Calculated properties

harmonic transition-state theory on optB88-vdW//rev-vdW-DF2 predicts that the reaction Al(CH3CH(CH2)CH3)* + H* → Al* + CH3CH(CH3)CH3* on Al-terminated θ-CuAl2(001) (remark: the same calculation in rev-vdW-DF2 missed its lab check on barriers; a lower minimum lies just before the saddle) has a log10 k_fwd (s⁻¹ per site, unit coverages) at 200 °C of -1.6, a log10 k_fwd (s⁻¹ per site, unit coverages) at 300 °C of 0.9 and a log10 k_fwd (s⁻¹ per site, unit coverages) at 400 °C of 2.6. HSE06 + transition-state theory with r²SCAN prefactors gives O-site vacancy in 1:2 In:Zn amorphous oxide (cation atomic ratio) (average over sites) (remark: a learned potential made the glass; not checked against measurements) a log10(k/s⁻¹) for the lowest-barrier vacancy jump at 100 °C, q = +2 of 6.7, a log10(k/s⁻¹) for the lowest-barrier vacancy jump at 250 °C, q = +2 of 8.6 and a log10(k/s⁻¹) for the lowest-barrier vacancy jump at 400 °C, q = +2 of 9.6. rev-vdW-DF2 gives the band of the bend of OH bonded to two Al (the highest in wavenumber of 3 such; 6 modes per cell) at the reacting site before the step O-H* + Hf(MeCp)2Me(OMe) → O-Hf(MeCp)2(OMe)* + CH4 on hydroxylated α-Al2O3(0001), with 15.3 bridging OH per nm² (1.4 nm² cell) (remark: not checked against measurements) an infrared intensity I_⊥ (per cell, field perpendicular to the surface plane) of 50 km/mol. r²SCAN+rVV10 predicts that antipolar orthorhombic (Pbca) ZrO2 with La on 3.12% of the cation sites, Ga on 3.12% of the cation sites and compensating vacancies on 1.56% of the O sites (stress-free, one quasi-random Zr30LaGaO63 cell) has an effective number of nearest neighbors of O of 3.4 and an average first-shell bond length of O of 2.142 Å. LAK on r²SCAN geometries predicts that an O atom (bonded to 3 In and 1 Zn; 2.93 Å from the defect) at an O vacancy holding one H (charge +1; as H on metal; the missing O was bonded to 3 In and 1 Zn; nearest metals In at 2.1 Å, In at 2.3 Å, Zn at 2.4 Å, In at 2.7 Å and Zn at 3.1 Å) in amorphous In-Ga-Zn oxide (In:Ga:Zn = 4:2:3) (remark: such values missed their lab check; a learned potential made the glass) has a ¹⁷O quadrupole coupling C_Q (eQV_zz/h) of 2.27 MHz. BEEF-vdW on rev-vdW-DF2 geometries gives an ordered monolayer of the phosphonic acid C10H6F17O3P (R-PO(OH)2 → RPO3H* + H*, R = 1H,1H,2H,2H-perfluorodecyl, H* on a surface anion) on clean monoclinic HfO2(001) (1.9 molecules/nm², 1 per cell) (remark: this kind of calculation missed its lab check; such changes were mostly too negative; protons moved, so the layer isn't quite the equation's product; includes a rearrangement of the surface; the reference surface relaxed to a lower form) a work function shift ΔΦ on coating (vacuum-level step, excluding band bending) of -0.75 eV. PBEsol ΔSCF on r²SCAN+rVV10 geometries predicts that a Br atom (in Br2Ge; bonded to Ge, and to 3 Cu of the surface; one of 2 alike) of reacted GeBr4 (split into Br2Ge (on Cu) and 2 × Br (on Cu)) on bare Cu(111) surface (at a coverage of 1.14/nm²) (remark: its lab check passed, but had no case like this; other products may be lower) has a binding energy of the Br 3d5/2 photoemission line (zero at the Fermi level, calibrated using one measured line) of 68.97 eV. DLPNO-CCSD(T)/CBS//B3LYP-D4 plus ωB97M-V/SMD solvation gives the breaking of the Si-N bond by F⁻(aq) in silicon nitride modeled as the cluster SiF3-NHSiH3 (1 further explicit water, etchant at 1 mol/L, associative path) (remark: this method missed its lab check; with so few waters the separated reactants lie too high, so the etchant seems too reactive) a ΔG of the product complex vs. separated reactants (25 °C) of -91.2 kJ mol⁻¹. LAK + Boltzmann transport with a constant mean free path predicts that CrB-type HfPt (at the r2SCAN equilibrium geometry, lattice constants ordered a < c < b) (remark: the same calculation in r2SCAN missed its lab check; the lattice has imaginary phonons at 295 K in one or more functionals) has an ordinary Hall coefficient R_0 at 295 K in a weak field parallel to a (negative for electron-like carriers) of -1.40 ×10⁻¹⁰ m³/C, an ordinary R_H (B ∥ b, B → 0, 295 K) of -0.481 ×10⁻¹⁰ m³/C, a normal Hall coefficient at 295 K in a weak magnetic field parallel to c (negative for n-type conduction) of -0.152 ×10⁻¹⁰ m³/C and a direction-averaged ordinary low-field Hall coefficient R_H at 295 K (negative for electrons) of -0.677 ×10⁻¹⁰ m³/C. DFT (PBEsol) predicts that fcc Ir Σ11 (113)[1-10] symmetric tilt grain boundary containing Al solute (A = 0.86 nm² per solute) (remark: only its sign in r2SCAN was checked against measurements) has a Rice-Wang change in work of separation per solute atom, solute at its most stable site on either fracture surface (negative if embrittling) of -0.59 eV. DFT (r2SCAN) gives an ordered alloy formed by replacing 1 out of every 32 Si atoms with Ge in Si (#227) (I-43m Si31Ge cell, zero net charge, (111)[11-2] shear deformation with all other strains free to relax) a bond distance r_Si–Ge (bond with the largest elongation, shear strain 34.1%) of 2.472 Å, a bond distance r_Si–Ge (bond with the largest elongation, shear strain 35%) of 2.475 Å, a bond distance r_Si–Ge (bond with the largest elongation, shear strain 38.5%) of 2.489 Å and a bond distance r_Si–Ge (bond with the largest elongation, shear strain 42%) of 2.513 Å. DFT (PBEsol) predicts that wurtzite Al0.75Sc0.25N alloyed with Ca at 2.08% of the metal sites and O at 2.08% of the non-metal sites (zero pressure, one Al35Sc12CaN47O SQS, single-domain state) (remark: not checked against measurements) has a C11 of 301 GPa, a C12 of 144 GPa, a C13 of 127 GPa, a C33 of 217 GPa and a C44 of 94 GPa. rev-vdW-DF2 predicts that the (301) surface of Pt2Si (#139) (outer planes as cut: Pt/Pt/Si/Pt at depths of 0.0/0.6/1.0/1.3 Å, axes: 4.0 × 4.0 × 6.0 Å) (remark: not checked against measurements) has a surface energy per unit area (at mid-range chemical potentials) of 2.1 J m⁻², a surface energy per unit area (Si-poor limit) of 2.0 J m⁻² and a surface energy per unit area (Si-rich limit) of 2.3 J m⁻². RPBE//rev-vdW-DF2 gives the Si/Ti-terminated (131) surface of C54-type TiSi2 with an adsorbed CHC layer (lattice constants a < b < c) (surface cell area 1.11 nm²) (remark: not checked against measurements; the surface itself rearranges; lies above a mixture of thinner and denser layers in rev-vdW-DF2) an average formation energy per adsorbate at a coverage of 7.2 nm⁻², relative to gas-phase CH4 and H2 of 3.88 eV. DFT (r2SCAN) predicts that an isolated 1.06 nm thick (110) slab of IrAl (#221) (thickness: 5 atomic layers, top-side adsorbate: ordered O at 7.9 atoms/nm², temperature: 300 K, transport direction: [001], partitioning: atomic-sphere projection) has a fraction of the ballistic conductance carried by the adsorbed O atoms of 4.7 %, a relative contribution of atomic layer 1 from the top (aluminum and iridium) to the ballistic conductance of 26.1 %, a relative contribution of atomic layer 2 from the top (aluminum and iridium) to the ballistic conductance of 18.2 %, a relative contribution of atomic layer 3 from the top (aluminum and iridium) to the ballistic conductance of 11.7 %, a relative contribution of atomic layer 4 from the top (aluminum and iridium) to the ballistic conductance of 15.7 % and a relative contribution of atomic layer 5 from the top (aluminum and iridium) to the ballistic conductance of 23.6 %. rev-vdW-DF2 predicts that the reaction AlH(CH3)* → Al(CH3)* + H* on Al/Co-terminated CoAl(110) (remark: this method puts whole depositions too far uphill) has an energy change of the surface reaction, each species adsorbed on its own of -0.12 eV. RPBE gives Cu3Sn (P63/mmc) (remark: not checked against measurements) a ħ²ω_p² (Drude, E ∥ a) of 46.5 eV² and a squared Drude plasma frequency (ħω_p)² along c of 48.2 eV². ωB97M-V//r²SCAN+rVV10 predicts that tris(cyclopentadienyl)lanthanum adsorbed on a-Si3N4 slab terminated by NH2 (4.3 nm⁻²) and NH (4.3 nm⁻²) (1.16 nm² supercell) (remark: not checked against measurements; one patch of a glass that a learned potential made; the slab has a lower form) has a molecular adsorption energy, E(surface + molecule) − E(surface) − E(molecule) of -1.69 eV. DD-r²SCAN predicts that W on Hf's site next to interstitial H in HfZrO4 (Pc) (an ordered alloy, in its lowest form at each charge) (remark: the supercell may bias an open shell's anisotropy; not checked against measurements) has a lowest principal value of the force dipole tensor at defect charge q = 0 (positive when it dilates the crystal) of -4.6 eV, an intermediate eigenvalue of the elastic dipole tensor in charge state 0 (positive for lattice expansion) of -2.4 eV and a maximum eigenvalue of the elastic dipole tensor P_ij for q = 0 (positive = expansive) of -0.2 eV. r²SCAN with semicore states predicts that a Ga atom (bonded to 4 O at 1.79 to 1.88 Å) in amorphous In-Ga-Zn-O (In:Ga:Zn = 1:3:2) (defect-free quenched configuration #3) (remark: such values missed their lab check; a learned potential made the glass; the sign means little, as η is near 1) has a nuclear quadrupole coupling constant C_Q of ⁷¹Ga of -17.9 MHz. ωB97M-V//ωB97X-D3(BJ) predicts that the gas-phase dissociation BMe → B + CH3 (remark: not checked against measurements) has a dissociation energy at 0 K of 4.05 eV. RPBE predicts that BaTiO3 (#99) (tetragonal perovskite structure, in tension along [100], other stresses relaxed) (remark: not checked against measurements; in r2SCAN the structure is unstable, or nearly so, even before it's strained; earlier instabilities weren't tested) has a critical engineering strain ε_c at peak tensile stress of 25 %. DFT (r2SCAN) gives oxygen vacancy with 2 incorporated hydrogen atoms near the interface of amorphous SiO2 on amorphous InGaZnO4 (in the amorphous InGaZnO4, 0.8 Å away from interface 1) (remark: one site in one model; a metastable level in HSE06; the passivant doesn't stay bonded at the defect; the same calculation in HSE06 missed its lab check) a (+3/+2) charge transition level above the a-InGaZnO4 VBM of 0.13 eV. r²SCAN+rVV10 predicts that a freestanding (111)-oriented ZrO2 thin film 8 cation layers thick, cut from the ferroelectric orthorhombic Pca2_1 phase (polar axis [001], H2O-covered surfaces (4 H2O/46 Å² each)) (remark: not checked against measurements) has an average cation Bader charge in cation layer 1 (counted from the positive polar surface) of 2.68 e, an average cation Bader charge in cation layer 2 (counted from the positive polar surface) of 2.68 e, an average cation Bader charge in cation layer 3 (counted from the positive polar surface) of 2.68 e, an average cation Bader charge in cation layer 4 (counted from the positive polar surface) of 2.68 e, an average cation Bader charge in cation layer 5 (counted from the positive polar surface) of 2.68 e and an average cation Bader charge in cation layer 6 (counted from the positive polar surface) of 2.68 e.